{"compound": "BeCd2Te3", "space_group": "P3m1", "system": "+1.2% biaxial strain in the (0001) plane", "method": "GW (G₀W₀@r²SCAN)", "calculated bandgap [eV]": 2.11}
{"compound": "InGa5NPBi4", "space_group": "Pmm2", "method": "MACE-MPA-0 (machine-learned potential)", "remark": "without LO-TO splitting", "highest phonon wavenumber at q = 0 (without LO–TO splitting) [cm-1]": 440}
{"compound": "AlSCl", "space_group": "R3m", "method": "HSE06+D3(BJ)", "calculated bandgap [eV]": 4.86}
{"compound": "ZnIrCo₂", "space_group": "P4/mmm", "method": "SevenNet-0 (machine-learned potential)", "remark": "without LO-TO splitting", "highest phonon wavenumber at q = 0 (without LO–TO splitting) [cm-1]": 218}
{"compound": "ScYGe₂", "space_group": "Pm", "method": "r²SCAN+SOC", "calculated bandgap [eV]": 0.00}
{"compound": "FeTi₅", "space_group": "P4/mmm", "method": "MACE-MPA-0 (machine-learned potential)", "elastic tensor component C44 [GPa]": 67.94, "Poisson's ratio (Hill)": 0.355, "longitudinal acoustic velocity (polycrystalline average) [km s⁻¹]": 6.258, "transverse sound velocity vt of the polycrystalline aggregate [km s⁻¹]": 2.970, "Debye temperature from elastic constants [K]": 396.9}
{"compound": "K₂AsBr₅", "space_group": "C2", "method": "r2SCAN meta-GGA", "heat of formation [eV/atom]": -1.31}
{"compound": "SnMoO₄", "space_group": "P2₁3", "method": "CHGNet 0.3.0 (machine-learned potential)", "cell volume per atom [Å3/atom]": 18.3}
{"compound": "Ac₃KCs₂Te₆", "space_group": "C2/m", "method": "PET-MAD-S 1.6 (machine-learned potential)", "K0 [GPa]": 23}
{"compound": "TlMgF₃", "space_group": "Pm3̄m", "system": "under 2 GPa", "method": "DFT (PBEsol)", "cell volume per atom [Å3/atom]": 13.2}
{"compound": "GaIn₃P₂Sb₂", "space_group": "C2/m", "method": "HSE06 hybrid DFT", "cell volume per atom [Å3/atom]": 23.2}
{"compound": "GaYO₂S", "space_group": "P4mm", "method": "LMBJ", "me* [m0]": 0.36}
{"compound": "Ru₄FeMnZr₂", "space_group": "I4/mmm", "method": "r2SCAN meta-GGA", "heat of formation [eV/atom]": -0.35}
{"compound": "AuNb₇", "space_group": "P4/mmm", "system": "under 8 GPa", "method": "rev-vdW-DF2", "N(E) within ~0.2 eV of EF [states/eV per atom]": 0.882}
{"compound": "Ir₂NbZr₂", "space_group": "Immm", "method": "DFT-LDA", "remark": "doubtful: the average over energy may be far from the value at the Fermi level itself, and can even change the other way", "N(E) within ~0.2 eV of EF [states/eV per atom]": 0.903}
{"compound": "W3VGeSi7", "space_group": "P4mm", "method": "PET-MAD-S 1.6 (machine-learned potential)", "cell volume per atom [Å3/atom]": 13.3}